Computed values

Al32Sb16AsP15 in I-4 by HSEsol → formation energy per atom -0.4 eV atom⁻¹
Ir4 Sc3 Zn1 in P4/mmm by DFT (r2SCAN) → formation energy per atom -0.9 eV atom⁻¹
Ba8 O16 Pb1 Sn7 in P1 by r2SCANh → formation energy per atom -2.2 eV atom⁻¹
CsLi2Cl3 in Pbcn by DFT (r2SCAN) → formation energy per atom -2.1 eV atom⁻¹
α-GaGeTe by optB86b-vdW → formation energy per atom -0.2 eV atom⁻¹
Sr2ZnWO6 in P21/c by DFT (r2SCAN) → formation energy per atom -2.7 eV atom⁻¹
Bi2Ge2S5 in P-3m1 by r2SCAN+rVV10 → formation energy per atom -0.3 eV atom⁻¹
Cu16Zn7CoSn8S32 in I-4 by DFT (r2SCAN) → formation energy per atom -0.6 eV atom⁻¹